orthorhombic Si2TiZr (No. 31)
functional: PET-MAD-S 1.6 (machine-learned potential)
bulk modulus: 132 GPa

trigonal Al5BN5P (No. 156), +2.4% strain applied along the [0001] axis
functional: LDA
hole mass (harmonic mean over directions): 0.393 m_e
energy relative to the unstrained cell: 6.391 meV/atom
uniaxial stress, positive in tension: 8.529 GPa

Cd8Se5Te3 (P3m1), -3% biaxial strain in the (0001) plane, other dimensions held
functional: PET-OMat-S (machine-learned potential)
energy relative to the unstrained cell: 17.80 meV/atom
mean in-plane stress, positive in tension: -3.138 GPa

TaReS4, sheet
functional: GGA-PBEsol
ionization energy: 5.74 eV

cubic BTO (No. 221)
functional: GW (G0W0 from PBEsol)
calculated smallest direct gap: 3.269 eV
observed: band gap 3.41 eV (thermal gap from high-temperature equilibrium conductivity (above 600 C), conductivity minimum vs PO2)

Hf3GeO8 (Amm2)
functional: PET-OMAD-S (machine-learned potential)
volume: 10.7 Å³/atom

cubic Cr4NbTa (No. 216)
functional: r²SCAN
density of states within about 0.2 eV of the Fermi level: 0.895 states/eV per atom

orthorhombic GaInSeTe (No. 69)
functional: PET-MAD-S 1.6 (machine-learned potential)
formation energy: -0.47 eV/atom